DFT results

When Ge₄Sn₂SiC (Pm) is calculated with MS-B86bl (remark: doubtful: it includes the strain energy of another functional's geometry), the alloy formation enthalpy from the Pm parent compounds Ge₄Si₃C and Ge₄Sn₃C is 82.50 meV atom⁻¹.